DFT results

1. BaTiO3 (space group C2221), Gd substituting for Ba (site 1 of 2), 1 in 6: PBEsol calculated widest gap near the Fermi level 2.112 eV, calculated gap between filled and empty levels 0.000 eV; vs lab value: BaTiO3 (P4mm): band gap 3.3 eV (n-type)
2. vanadium oxydifluoride (space group No. 9): r²SCAN calculated widest gap near the Fermi level 1.768 eV, calculated gap between filled and empty levels 1.049 eV
3. calcium chloride (space group No. 60), substitutional Na on the Ca site, 1/8 substitution: r²SCAN+D3(BJ)-ATM calculated widest gap near the Fermi level 6.088 eV, calculated gap between filled and empty levels 0.000 eV; vs lab value: undoped CaCl2 (Pnnm): band gap 10.5 eV (single crystal, XPS and quantum yield)
4. In2GaP3 (space group No. 8): HSE06 calculated widest gap near the Fermi level 1.556 eV, calculated gap between filled and empty levels 1.556 eV
5. Y2MnS4 (space group I41/amd), La substituting for Y, 1 in 8: DD-r²SCANH calculated widest gap near the Fermi level 2.438 eV, calculated gap between filled and empty levels 2.438 eV, net spin moment of the cell 20 μB, largest spin moment on one atom 4.530 μB
6. Cs2Pd2CoS4 (space group Fmmm), neutral Cs vacancy, 36-atom cell: Hartree-Fock (remark: doubtful) calculated widest gap near the Fermi level 5.193 eV
7. SnGeBi4Te8, Zr substituting for Bi (site 2 of 2) in a sheet, 1 in 8: HSE06 calculated widest gap near the Fermi level 1.092 eV, calculated gap between filled and empty levels 0.000 eV
8. WMoO4 (space group P-6m2), under +2% of biaxial strain in the (0001) plane: HSEsol calculated widest gap near the Fermi level 0.490 eV, calculated gap between filled and empty levels 0.490 eV